DFT results

At the r²SCAN level, an O atom (bonded to 1 Ga and 2 Zn; 2.90 Å from the defect) at an O vacancy holding one H (charge +1; as H on metal; the missing O was bonded to 1 In and 3 Zn; nearest metals Zn at 1.8 Å, Zn at 2.0 Å, In at 2.2 Å, Zn at 2.6 Å and Ga at 3.3 Å) in a-InGaZnO4 (remark: such values missed their lab check; a learned potential made the glass) shows a ¹⁷O quadrupolar coupling constant C_Q of 5.63 MHz and a η_Q of 0.48.